NbRhPt₃ (0 0 1) (space group Cmcm, #63), 3.9 Å thick | HSE06 | density of states within about 0.2 eV of the Fermi level: 0.505 states/eV per atom
Ta₂CN (1 1 0) (space group Cmc2₁, #36), 4.1 Å thick | r²SCAN | density of states within about 0.2 eV of the Fermi level: 0.643 states/eV per atom
K2NiF4-type K₂CoF₄ (0 0 1), 19.6 Å thick | r²SCAN | density of states within about 0.2 eV of the Fermi level: 0.571 states/eV per atom | spin polarisation near the Fermi level: -100 % | largest spin moment on one atom: 2.747 μB
Sr₂PbGe₂ (1 0 0) (space group Cmmm, #65), 6.0 Å thick | PBEsol | density of states within about 0.2 eV of the Fermi level: 0.884 states/eV per atom
Sr₂TcO₄, thin film exposing the (001) face, thickness ~13 Å, Pb replacing the outermost Sr atoms | PBEsol | density of states within about 0.2 eV of the Fermi level: 0.350 states/eV per atom
MgPd₅Zn₂ (space group I4/mmm, #139) | HSE06 | density of states within about 0.2 eV of the Fermi level: 0.175 states/eV per atom
MnAu₈Cu₂, thin film exposing the (110) face, thickness ≈ 8 Å, indices referred to the ordered cell, Ag substituted for the outermost Au | PBEsol | density of states within about 0.2 eV of the Fermi level: 0.380 states/eV per atom | largest spin moment on one atom: 4.127 μB
TaWMo2 (space group P4/mmm), (110) surface, 4.5 Å film | r2SCAN+SOC | density of states within about 0.2 eV of the Fermi level: 1.094 states/eV per atom
Pd₃Au (1 0 0) (space group I4/mmm, #139), 7.9 Å thick | HSE06 | density of states within about 0.2 eV of the Fermi level: 0.757 states/eV per atom
Zr3NbN4 (space group R-3m) | HSE06 | density of states within about 0.2 eV of the Fermi level: 0.293 states/eV per atom
ZrCoSi (1 0 0) (space group P4/nmm, #129), 5.6 Å thick | v2-sregTM | density of states within about 0.2 eV of the Fermi level: 0.856 states/eV per atom
MnAu4Ag (space group P4/mmm), (101) surface, 6.3 Å film | r²SCAN (remark: not the ground state) | density of states within about 0.2 eV of the Fermi level: 0.331 states/eV per atom | spin polarisation near the Fermi level: -7.90 % | largest spin moment on one atom: 4.375 μB
CoPdNi₂ (space group I4̄m2, #119) | PBEsol+SOC | density of states within about 0.2 eV of the Fermi level: 1.247 states/eV per atom | largest spin moment on one atom: 1.801 μB | largest orbital moment on one atom, in size: 0.090 μB
Pd₈AgZn₂, thin film exposing the (010) face, ≈10-Å-thick layer, indices in the ordered crystal's lattice basis | r²SCAN | density of states within about 0.2 eV of the Fermi level: 0.933 states/eV per atom
HfZrN₂ (space group Pmmn, #59) | rMS-RPBEl | density of states within about 0.2 eV of the Fermi level: 0.267 states/eV per atom
NbGeAs (1 0 0) (space group P4/nmm, #129), 5.3 Å thick | r2SCAN+D3(BJ) | density of states within about 0.2 eV of the Fermi level: 0.833 states/eV per atom